Computed values

formula, space group, system, functional, result, experimental value
HfNi8InGa6, No. 221, -, r²SCAN+rVV10, bulk elastic modulus 171 GPa, -
MoZn4In7Sn4Sb15I, P1, -, r²SCAN+rVV10, E_form -0.05 eV atom⁻¹, -
Zr3Te2, No. 139, -, DFT-r2SCAN, atomic volume 26.6 Å3/atom, -
Ba2Cu2ThSe5, No. 12, -, DFT-r2SCAN, shear modulus 25 GPa; Young's modulus 64 GPa, -
Mg2Sc7InTiTe14Se2, No. 160, -, DFT-HSE06, "calculated smallest direct band-gap energy Eg,dir 0.70 eV", -
AsO2F, No. 9, -, r²SCAN+rVV10, calculated band-gap energy 2.29 eV, -
Cu3Zr2N2S3, R3m, -, DFT-r2SCAN, calculated density 5.50 g/cm³; energy relative to competing phases 36 meV/atom; E_coh per atom 5.24 eV atom⁻¹; DOS(EF) 0.37 per eV per atom, -
Ti2Fe4AlSb, No. 123, -, DFT-r2SCAN, E_form -0.23 eV atom⁻¹, -
LiAlSn2F12, No. 148, -, DFT-r2SCAN, electron self-trapping energy 1.08 eV; depth of the electron polaron state below the conduction band minimum 3.21 eV; electron polaron migration barrier 0.75 eV, -
α-Cs2MoO4, Pnma, -, DFT-r2SCAN, calculated density 4.35 g/cm³; energy relative to competing phases -165 meV/atom; E_coh per atom 4.91 eV atom⁻¹, "density = 4.36 g/cm³ (orthorhombic, ceramic, 298 K, theoretical density from X-ray lattice parameters, powder XRD)"
Mn3CoAs4, P-3m1, -, DFT-r2SCAN, bulk elastic modulus 80 GPa, -
Sr7CrTa4V4O24, No. 16, -, r²SCAN+U, calculated band-gap energy 1.13 eV, -
Nd6Mg3O2N2Se6F2, P-1, (111) surface, DFT-r2SCAN, surface energy σ 0.58 J m-2, -
GaAl2As3, No. 9, -, DFT-r2SCAN, atomic volume 22.9 Å3/atom, -
TlPbY15Ni15O56, No. 166, -, r²SCAN+U, calculated band-gap energy 0.58 eV, -
K2NaSc9In6Se18, No. 63, -, "the study of doping limits (r²SCAN+rVV10, against HSE06's band edges)", p-type Fermi level limit above Ev -0.59 eV; n-type doping limit below the conduction band minimum 1.02 eV, -